Computed values

[r2SCAN+rVV10] NbRhTe2 [P2_1/c]: energy of formation = -0.51 eV/atom
[DFT (r2SCAN)] TaMoAu [P21/m]: energy of formation = -0.08 eV/atom
[DFT (r2SCAN)] MgZr6In [Pm-3]: energy of formation = -0.09 eV/atom
[r2SCAN+rVV10] SrBiBS4 [C2/m]: energy of formation = -1.06 eV/atom
[r2SCAN+rVV10] KSrSbS4 [P2_1/m]: energy of formation = -1.20 eV/atom
[DFT (r2SCAN)] Cs2NaPuF6 [Fm-3m]: energy of formation = -3.44 eV/atom
[DFT (r2SCAN)] Ti6Sn2O [P-3m1]: energy of formation = -0.94 eV/atom
[DFT (r2SCAN)] Sc2InAl [I4/mmm]: energy of formation = -0.50 eV/atom
[DFT (r2SCAN)] K2AgAl3F12 [R-3m]: energy of formation = -3.42 eV/atom
[r2SCAN+rVV10] BiAuTe2 [R-3m]: energy of formation = -0.09 eV/atom
[r2SCAN+rVV10] Cs3CrS4 [Cm]: energy of formation = -1.16 eV/atom
[DFT (r2SCAN)] Sc3Mg2Ag [P4/mmm]: energy of formation = -0.11 eV/atom
[DFT (r2SCAN)] MgZnSnF6 [P312]: energy of formation = -2.89 eV/atom
[DFT (r2SCAN)] NiIrSi [F-43m]: energy of formation = -0.58 eV/atom
[r2SCAN+rVV10] CsCeHgTe3 [Cmcm]: energy of formation = -1.22 eV/atom
[DFT (r2SCAN)] La2Pt4Sb3As [P-4m2]: energy of formation = -0.99 eV/atom
[r2SCAN+rVV10] Y4Bi3P [Cmmm]: energy of formation = -1.27 eV/atom
[DFT (r2SCAN)] CmSiO4 [I41/amd]: energy of formation = -2.97 eV/atom
[DFT (r2SCAN)] Ti3V2N4 [C2/m]: energy of formation = -1.62 eV/atom
[DFT (r2SCAN)] SrPd2Ge2 [P4/nmm]: energy of formation = -0.71 eV/atom
[DFT (r2SCAN)] U2Co2In [P4/mbm]: energy of formation = -0.07 eV/atom
[DFT (r2SCAN)] Mn2Pd8Sb [C2/m]: energy of formation = -0.39 eV/atom
[DFT (r2SCAN)] Cu4SnP10 [R3m]: energy of formation = -0.18 eV/atom
[r2SCAN+U] ytterbium iron garnet (Yb3Fe5O12): energy of formation = -2.41 eV/atom